* monoclinic CuO (C2/c): r2SCAN+U r2SCAN+U BTE phonon MFP at 50% thermal conductivity accumulation at 300 K 70.0 nm, four-phonon contribution to the total scattering rate of heat-carrying phonons at 300 K (BTE, r2SCAN+U) 7.5 %
* monoclinic AlMoO3 (P21/m, No. 11): r2SCAN+U r2SCAN+U BTE phonon MFP at 50% thermal conductivity accumulation at 300 K 114.9 nm, four-phonon contribution to the total scattering rate of heat-carrying phonons at 300 K (BTE, r2SCAN+U) 3.8 %, increase in κL for isotopically pure versus natural material at 300 K in r2SCAN+U 5.2 %
* TiV3O8 (P1): r2SCAN+U r2SCAN+U BTE phonon MFP at 50% thermal conductivity accumulation at 300 K 37.9 nm, four-phonon contribution to the total scattering rate of heat-carrying phonons at 300 K (BTE, r2SCAN+U) 4.1 %, normalised phonon thermal conductivity κph/κph,bulk at grain size d = 50 nm and T = 300 K (r2SCAN+U) 60 %
* orthorhombic Fe2Cr3O12 (Pbcn, No. 60): r2SCAN+U r2SCAN+U BTE phonon MFP at 50% thermal conductivity accumulation at 300 K 37.8 nm, four-phonon contribution to the total scattering rate of heat-carrying phonons at 300 K (BTE, r2SCAN+U) 7.0 %
* orthorhombic BaCuO2 (Cmcm, No. 63): r2SCAN+U r2SCAN+U BTE phonon MFP at 50% thermal conductivity accumulation at 300 K 37.9 nm, four-phonon contribution to the total scattering rate of heat-carrying phonons at 300 K (BTE, r2SCAN+U) 4.9 %
* orthorhombic V2SiO5 (Fddd, No. 70): r2SCAN+U r2SCAN+U BTE phonon MFP at 50% thermal conductivity accumulation at 300 K 19.4 nm, four-phonon contribution to the total scattering rate of heat-carrying phonons at 300 K (BTE, r2SCAN+U) 6.9 %
* orthorhombic ScWO4 (Cmmm, No. 65): r2SCAN+U r2SCAN+U BTE phonon MFP at 50% thermal conductivity accumulation at 300 K 37.3 nm, four-phonon contribution to the total scattering rate of heat-carrying phonons at 300 K (BTE, r2SCAN+U) 5.2 %, increase in κL for isotopically pure versus natural material at 300 K in r2SCAN+U 0.5 %
* orthorhombic Cu2NiO3 (Pmmn, No. 59): r2SCAN+U r2SCAN+U BTE phonon MFP at 50% thermal conductivity accumulation at 300 K 107.4 nm, four-phonon contribution to the total scattering rate of heat-carrying phonons at 300 K (BTE, r2SCAN+U) 6.9 %, increase in κL for isotopically pure versus natural material at 300 K in r2SCAN+U 1.9 %